Calculated properties

Task: estimate the BLYP result for Au1 Ir3 Y4 [P4/mmm] (remark: doubtful).
Answer: density of states N(E) averaged over approximately EF ± 0.2 eV 0.471 states/eV per atom

Q: What does DFT (PBEsol) give for Ca2CrSbO6 [C2/m] (spins parallel)?
A: The lattice parameter a is 9.405 Å, the b-axis lattice constant is 5.455 Å, the unit-cell edge length c is 5.485 Å, the theoretical density is 5.061 g cm⁻³ and the avg. NN distance rNN is 2.042 Å.

Task: estimate the DFT (r2SCAN) result for Li4 Sc3 Te8 Y1 [C2/m].
Answer: formation energy per atom -1.4 eV atom⁻¹

Task: estimate the MS-PBEl result for Cr1 Pd6 Rh1 [P4/mmm] (remark: doubtful).
Answer: density of states N(E) averaged over approximately EF ± 0.4 eV 1.325 states/eV per atom and max. atomic spin moment ms 3.171 μB

Task: estimate the r²SCAN+D3(BJ) result for LaSiTe3 [P-31m].
Answer: theoretical Eg 1.2 eV

Q: What does DFT (r2SCAN) give for Fe1 Pt5 [C2/m] (remark: doubtful: the run may have ended in a false, metastable or unconverged electronic or spin state)?
A: The density of states N(E) averaged over approximately EF ± 0.2 eV is 1.854 states/eV per atom.

Task: estimate the WC result for Co1 Pt6 Sn1 [P4/mmm] (+2% biaxial strain in the (001) plane).
Answer: magnetization M 0.4 μB per atom

Task: estimate the DFT-LDA result for Bi2 Ge1 S2 Te2 [Imm2].
Answer: volume 28 Å3/atom